DFT results

According to CHGNet 0.3.0 (machine-learned potential), lead-tin yellow type I in P4_2/mbc (biaxially strained by -1.2% in the (100) plane) has a V/N of 18 Å^3/atom.

According to PBE, Ta2TiMoO8 in Imm2 (remark: doubtful) has a maximum local spin moment of 1.912 μ_B.

According to PBEsol, VSnO4 in Cmmm (under +1.2% shear between [100] and [001]) has a mean NN distance of 1.941 Å, a shortest bond length from Sn to its first coordination sphere of 2.053 Å and a distance from Sn to its farthest first-shell neighbor of 2.069 Å.

According to PBEsol, Ba2TiSnO6 in P4/mmm (+4.5% uniaxial strain along [110]) (remark: doubtful) has an electron effective mass of 0.68 m_0.

At the PBE level, InGaAs2 in Aem2 (remark: doubtful: it includes the strain energy of another functional's geometry) shows an E_f of -0.3 eV/atom.

According to r2SCAN, Bi2TiAlO6 in P4/mmm (at 6 GPa) has a V/N of 11 Å^3/atom.

At the PBEsol level, SiO2 in I4/mmm (at 9 GPa) shows a volume change of -6.117 %.

At the EAM (force field) level, D03 Cu3Al shows a V/N of 13 Å^3/atom.